Computed values

Calculations on spinel zinc gallate (temperature: 300, grain: 20) with hybrid DFT (HSE06) yield a lattice thermal conductivity along c at 300 K by the Boltzmann equation in HSE06 of 23.34 W/(m K). In the lab, it shows a thermal conductivity of 22.13 W/(m K) (spinel, single crystal, 298 K).
With hybrid DFT (HSE06), we obtain for Ga2AlAsSe3 [Cm, #8] (temperature: 300) a lattice thermal conductivity along c at 300 K by the Boltzmann equation in HSE06 of 6.39 W/(m K).